crystal, symmetry, theory, volume [Å³ per atom]
AmMnBa3S6, "R-3c, no. 167", r2SCAN+rVV10, 26
PaCeBa2Sb4, "P2/m, no. 10", r2SCAN+rVV10, 37
YbNa3At6, "C2, no. 5", r2SCAN+rVV10, 40
Sc3InAl2, P4/mmm, r²SCAN, 20
SrTeSe3, Pnma, r2SCAN+rVV10, 29
EuBa2O3Br, "P4/nmm, no. 129", r²SCAN, 22
TlNa5F6, "C2/m, no. 12", r²SCAN, 14
RhY7Br12, "R-3, no. 148", r2SCAN+rVV10, 31